Within one-shot HSE06 on r2SCAN+rVV10 orbitals and geometries, a vacuum-separated HfO2 (101) slab containing 8 cation planes and constructed from the non-centrosymmetric orthorhombic structure (space group Pca2_1) (polar axis c, with 3 NH3 taken up on each face per 36 Å² cell) (remark: not checked against measurements; it may have no barrier to the lower form; some molecules are loosely bound and turn easily; sensitive to the arrangement of H; only metastable; the k-mesh can miss a band edge) is found to have an IE (positive polar face) of 3.36 eV, an ionization energy (IE) at the face with negative polarization charge of 5.86 eV, a χ (P⁺ surface) of 0.87 eV, a depth of the conduction band minimum below the vacuum level of the negative polar face of 3.37 eV and a calculated band gap E_g (counting any surface states) of 2.50 eV.
The band of the rock of CH3 bonded to N (mixed with the rock of CH3 bonded to C; the lower in wavenumber of 2 such; 5 modes per cell) at the reacting site after the step Si-H* + Hf(NEtMe)4 → Si-Hf(NEtMe)3* + HNEtMe on H-passivated Si(100)-2×1 surface made up of H–Si–Si–H dimers (1.2 nm² cell) was studied in r2SCAN+rVV10 (remark: the product may have lower forms), where its lowest harmonic frequency in the band equals 1095 cm^-1 and its harmonic frequency ω of the band's highest-frequency mode equals 1130 cm^-1.